## Au3Al3Se5S (space group Cm)
r2SCAN results
Θ_D (elastic): 223.4 K

## RuPt2Au (space group R-3m)
PBEsol results
Θ_D (elastic): 279.3 K

## TaW3Nb (space group Fmm2)
r2SCAN results
Θ_D (elastic): 316.5 K

## Y6Pb3GeSi4 (space group P1)
PET-OMAD-S (machine-learned potential) results
Θ_D (elastic): 200.4 K

## NaCa3Ta4N8 (space group R-3m)
PET-MAD-S 1.6 (machine-learned potential) results
Θ_D (elastic): 570.5 K

## Y3NbO7 (space group C222_1)
MACE-MPA-0+D3(BJ) (machine-learned potential) results
Θ_D (elastic): 527.1 K

## Li2BeGeSe4 (space group I-4)
PBEsol results
Θ_D (elastic): 254.8 K

## Mg3Pd3Ga2 (space group Cmcm)
PBEsol results
Θ_D (elastic): 241.4 K